PBEsol on r2SCAN geometries predicts that the recoil ejection of Cl from the surface of (OH + H)/Si(100)-(2×1) (one pair per dimer, all OH on one side of the row, then OH → Cl at 2.5 nm⁻²) (PKA: Cl with 1 Cl–Si bond to the surface, depth from topmost atom: 0.16 Å, direction: outward normal, cell: 1.18 nm², temperature: 0 K) (remark: the same calculation in r2SCAN missed its lab check on differences between elements' cohesive energies) has a frozen-geometry removal energy E_rem of neutral Cl of 4.38 eV.